At the DFT (LDA) level, vacancy-compensated Sr-doped Hf$_{0.5}$Zr$_{0.5}$O$_{2}$ in the antipolar Pbca structure, 3.12% Sr on cation sites, 1.56% V_O on O sites (ε$_{xx}$ = ε$_{yy}$ = -1% referred to the polar phase's (111) plane, this phase's own lowest-energy orientation, one SQS realization, Zr$_{16}$Hf$_{15}$SrO$_{63}$) (remark: not checked against measurements) shows an energy relative to the polar Pca21 film of -18.2 meV per formula unit.
At the DFT-r2SCAN level, vacancy-compensated Gd-doped HfO$_{2}$ in the antipolar Pbca structure, 6.25% Gd on cation sites, 1.56% V_O on O sites (ε$_{xx}$ = ε$_{yy}$ = -1% referred to the polar phase's (111) plane, this phase's own lowest-energy orientation, one SQS realization, Hf$_{30}$Gd$_{2}$O$_{63}$) (remark: not checked against measurements) shows an energy relative to the polar Pca21 film of -13.5 meV per formula unit.
According to DFT-r2SCAN, La-doped monoclinic ZrO$_{2}$ (P21/c) with La on 6.25% of cation sites and charge-compensating vacancies on 1.56% of O sites (ε$_{xx}$ = ε$_{yy}$ = -1% referred to the polar phase's (001) plane, this phase's own lowest-energy orientation, one SQS realization, Zr$_{30}$La$_{2}$O$_{63}$) (remark: not checked against measurements) has an energy relative to the polar Pca21 film of -15.8 meV per formula unit.
According to DFT (LDA), antipolar orthorhombic (Pbca) HfO2 with La on 6.25% of the cation sites and compensating vacancies on 1.56% of the O sites (clamped to the polar phase's (001) plane at +3% biaxial strain, in its own lowest orientation, one quasi-random Hf30La2O63 cell) (remark: not checked against measurements) has an energy relative to the polar Pca21 film of -29.6 meV per formula unit.
At the r2SCAN+rVV10 level, Pbca-ZrO$_{2}$ (antipolar orthorhombic polymorph) (in-plane cell vectors of the polar phase's (011) plane scaled by 0% biaxial strain, own orientation of lowest energy) (remark: not checked against measurements) shows an energy relative to the polar Pca21 film of -13.4 meV per formula unit.